First-principles data

When ReSTe in #119 is calculated with PBEsol, the theoretical highest occupied to lowest unoccupied eigenvalue gap is 0.084 eV.
When Mg3MoN3 in #63 is calculated with r2SCAN, the theoretical highest occupied to lowest unoccupied eigenvalue gap is 0.000 eV.